DFT results

At the r2SCAN meta-GGA level, Fe4YAs2 (P4_2/mnm) shows a mean Bader charge (Y) of 1.68 e, a mean Bader charge (Fe) of 0.21 e and a mean Bader charge (As) of -1.26 e. According to r2SCAN meta-GGA, GdRb2CsF6 (C2/m) has a magnetisation of 0.36 T. According to r2SCAN+rVV10, YHBrCl (R3m) has a formation energy of -1.93 eV/atom. At the r2SCAN meta-GGA level, Sn2PdMg (P2_1/m) shows a formation energy of -0.32 eV/atom. According to r2SCAN meta-GGA, ordered Zr0.25Ti0.75V2 (Cm) has a volume of 15.5 Å³/atom. At the r2SCAN meta-GGA level, Ag2Mg2SeO6 (C2/m) shows a distance to the next valence band of 1.03 eV. According to r2SCAN meta-GGA, GaPt3Ca2 (R-3m) has a shear modulus of 52.8 GPa, a Young's modulus of 139 GPa, a Poisson ratio of 0.32, a density of 11 g/cm³, a hydrostatic bulk modulus of 127 GPa and a universal anisotropy index of 0.98. At the r2SCAN+rVV10 level, BiSn5Te4 (I4/mmm) shows a bulk modulus of 48 GPa. According to r2SCAN+rVV10 shifted to the HSE06 gap, CrFeRb2Se4 (Fddd) has a refractive index at 589 nm (along a) of 3.18, a refractive index at 589 nm (along b) of 2.19 and a refractive index at 589 nm (along c) of 1.82. At the r2SCAN+rVV10 shifted to the HSE06 gap level, C3H4N3ORbS3 (P-1) shows a refractive index at 589 nm (at 27° from a) of 1.68, a refractive index at 589 nm (nearly perpendicular to the ac plane) of 2.16 and a refractive index at 589 nm (at 35° from c) of 2.33. At the r2SCAN meta-GGA level, Ni2Y4C5 (Pmm2) shows an interband ε2 (0.5 eV) of 15, an interband ε2 (0.75 eV) of 9.8, an interband ε2 (1 eV) of 9.5, an interband ε2 (1.25 eV) of 10, an interband ε2 (1.5 eV) of 15 and an interband ε2 (2 eV) of 14. According to r2SCAN+U+rVV10, Mn2PbCs3Br9 (P-3m1) has a volume of 33.9 Å³/atom. According to r2SCAN meta-GGA, In8MgCa2 (P4/mmm) has a shear modulus of 16.5 GPa, a Young's modulus of 43.7 GPa, a Poisson ratio of 0.32, a density of 5.91 g/cm³, a hydrostatic bulk modulus of 40.4 GPa and a universal anisotropy index of 1.2. At the r2SCAN+U level, NpAg3F8 (I4/mmm) shows a states at the Fermi level per eV per atom of its element (Ag 4d) of 1.61, a states at the Fermi level per eV per atom of its element (Np 6d) of 0.025, a states at the Fermi level per eV per atom of its element (Np 5f) of 1.01 and a states at the Fermi level per eV per atom of its element (F 2p) of 0.22. At the r2SCAN meta-GGA level, Ru3PbNa2O8 (R3m) shows a distance to the next valence band of its spin of 0.49 eV. According to r2SCAN+rVV10, GeSCl2 (Pnna) has an elastic constant (C44) of 6.5 GPa, an elastic constant (C55) of 3.4 GPa and an elastic constant (C66) of 5.8 GPa. According to r2SCAN meta-GGA, Al4GaAg8 (Amm2) has an interband ε2 (3 eV) of 11 and an interband ε2 (5 eV) of 3.5. At the r2SCAN meta-GGA level, Gd2Ti2O7 (gadolinium titanate) (C2/m) shows an electrons per atom (filled shells, Gd 5d) of 1.1, a band centre from the valence band top (filled shells, Gd 5d) of -2.36 eV, an electrons per atom (filled shells, Gd 4f) of 7.1, a band centre from the valence band top (filled shells, Gd 4f) of -1.89 eV, an electrons per atom (filled shells, Ti 3d) of 2.0 and a band centre from the valence band top (filled shells, Ti 3d) of -2.52 eV. According to r2SCAN+rVV10, HgAg4Cl7 (P-1) has a volume of 22.9 Å³/atom. According to r2SCAN meta-GGA, HfMnRuRh (F-43m) has a bulk modulus of 191 GPa. According to r2SCAN meta-GGA, Rh5Mn (Amm2) has an electrons per atom (filled shells, Mn 3d) of 5.5, a band centre from the Fermi level (filled shells, Mn 3d) of -2.98 eV, an electrons per atom (filled shells, Rh 4d) of 8.2 and a band centre from the Fermi level (filled shells, Rh 4d) of -3.08 eV. According to r2SCAN meta-GGA, Cu3PtO6 (R3) has an elastic constant (C11) of 307 GPa, an elastic constant (C12) of 172 GPa, an elastic constant (C13) of 153 GPa, an elastic constant (C33) of 270 GPa, an elastic constant (C44) of 69.1 GPa and an elastic constant (C14) of 3.3 GPa. At the r2SCAN meta-GGA level, PtRh2Ni (I4/mmm) shows a magnetisation of 0.50 T and a spin polarisation at Fermi level of -11 %. At the r2SCAN meta-GGA level, NiLaP (P-6m2) shows a volume of 19.2 Å³/atom. At the r2SCAN meta-GGA level, Co2LaCa (Amm2) shows a bulk modulus of 38 GPa. According to r2SCAN+SOC, Al4SiO8 (C2/m) has a r2SCAN gap with the coupling of 5.53 eV. In the lab, Al4SiO8 (mullite, Pbam) shows a band gap of 7.7 eV (single crystal, 2:1-mullite). At the r2SCAN meta-GGA level, Au4Pd3Zr2 (C2/m) shows a formation energy of -0.63 eV/atom. At the r2SCAN meta-GGA level, YHoO2Te (P2_1/m) shows a mean Bader basin volume (Ho) of 14.8 Å³, a mean Bader basin volume (Y) of 13.9 Å³, a mean Bader basin volume (O) of 13.9 Å³ and a mean Bader basin volume (Te) of 44.1 Å³. According to r2SCAN+rVV10, C16H18N4O2 (P-1) has a calculated least direct gap of 3.55 eV. At the r2SCAN+rVV10 level, ordered W0.5Mo0.5TeS (P-6m2) shows a states at the Fermi level per eV per atom of its element (W 5d) of 0.079, a states at the Fermi level per eV per atom of its element (Mo 4d) of 0.032, a states at the Fermi level per eV per atom of its element (Te 5s) of 0.00, a states at the Fermi level per eV per atom of its element (Te 5p) of 0.11 and a states at the Fermi level per eV per atom of its element (S 3p) of 0.002. According to r2SCAN meta-GGA, YBO3 (yttrium borate) (P-1) has an electron density of states mass of 4.7 m_e, an effective density of conduction states at 300 K of 2.5e+20 per cm³, a distance to the next conduction band of 0.18 eV, a hole mass of 2.5 m_e, a hole density of states mass of 3.3 m_e and an effective density of valence states at 300 K of 1.5e+20 per cm³. According to HSE06 hybrid DFT, La2GeMoO8 (I-4) has a calculated band gap of 3.92 eV.